Simulation summary

SnICl (Pnma) was studied in HSE06 hybrid DFT, where its calculated energy band gap equals 3.11 eV.
Within phonons at Γ and the response to a field (r2SCAN), 6H-silicon carbide is found to have a static permittivity entered in the AMSET transport calculation of 9.9 and an effective polar-optical-phonon (POP) energy of 121 meV.
Within r2SCAN+U, NaUF4 (P3) is found to have a shear elastic modulus of 31 GPa and an elastic modulus (E) of 80 GPa.
Within r2SCAN meta-GGA, Tl2PbIn2S5 (Cm) is found to have a net magnetic moment μ of 0.00 μB per atom.
Ag3Zn5Al3 (P3m1) was studied in r2SCAN meta-GGA, where its Drude plasma frequency for E ∥ a equals 6.54 eV, its plasma frequency ωp along b equals 6.54 eV and its c-axis plasma frequency equals 6.73 eV.
Within r2SCAN+rVV10, double perovskite Cs2AgGaBr6 (Fm-3m) is found to have a net magnetic moment μ of 0.00 μB per atom.
Within r2SCAN meta-GGA, ScZr2 (Cmcm) is found to have a bulk modulus B0 of 82 GPa.
CaHgO2 (R-3m) was studied in HSE06 hybrid DFT, where its calculated energy band gap equals 3.84 eV.
Within lattice dynamics at Γ (perturbation theory in HSE06, with r2SCAN's k-mesh correction), LaB3O6 (R3) is found to have a lowest optical phonon frequency at Γ of 148 cm^-1 and a maximum phonon frequency ω_max at the Gamma point (no NAC) of 1080 cm^-1.
NaSiB6 (Cmce) was studied in r2SCAN+rVV10, where its formation energy from the elements equals -0.10 eV atom⁻¹.
K2AuGa (R3m) was studied in G0W0@r2SCAN, where its G0W0 quasiparticle lifetime of electrons 2 eV above the Fermi level equals 2.3 fs, its G0W0 electron inelastic mean free path at 2 eV equals 1.4 nm, its G0W0 electron inelastic mean free path at 5 eV equals 0.3 nm, its G0W0 quasiparticle lifetime of holes 2 eV below the Fermi level equals 2.4 fs and its inelastic scattering length of holes at 2 eV in the G0W0 approximation equals 2.2 nm.
Ba2ZnTeO6 (Fm-3m) (temperature: 300, bands: hse06, carriers: electrons, doping: 19) was studied in AMSET (r2SCAN's bands fitted to HSE06's, with spin-orbit coupling), where its AMSET thermopower at n = 10¹⁹ cm⁻³ and T = 300 K equals -113 uV/K, its peak n-type thermoelectric power factor S²σ at room temperature from AMSET equals 3.1 μW/(cm K²), its maximum n-type power factor along the best axis at room temperature (AMSET) equals 3.1 μW/(cm K²), its n-type power factor anisotropy at room temperature (AMSET, best-axis peak over worst-axis value at the same doping) equals 1.0 and its peak n-type ZT at room temperature with an assumed lattice thermal conductivity equals 0.08.
Within r2SCAN meta-GGA, ScB2C2 (P4/mbm) is found to have a formation energy from the elements of -0.46 eV atom⁻¹.
Ni4SiB (P21/m) was studied in r2SCAN meta-GGA, where its atomic volume equals 9.8 A^3/atom.
molybdenum disulfide (MoS2) (P-6m2) was studied in HSE06+D3, where its calculated energy band gap equals 1.76 eV.
Within r2SCAN+U, HgNi3O2(TeO3)2 (R-3m) is found to have a net magnetic moment μ of 0.00 μB per atom.